crystal  symmetry  case  theory  remark  result
tetragonal Os$_5$Ti$_3$Ge$_2$  I4/m, #87  (2 1 1) slab  r2SCAN  may be polar  γ$_{surf}$ 2.88 J/m2
orthorhombic GaNiF$_7$  Pmma, #51  -  r2SCAN+rVV10  -  V/N 11.8 A^3/atom
orthorhombic GeV$_2$O$_5$  Cmcm, #63  -  r2SCAN  -  elastic shear modulus 85 GPa; elastic modulus 223 GPa
K3Sr2Ca2Bi3F20  Cmm2  -  r2SCAN  -  ρ$_{calc}$ 4.77 g cm⁻³; energy relative to the most stable decomposition products 32 meV atom⁻¹; energy of cohesion 4.50 eV per atom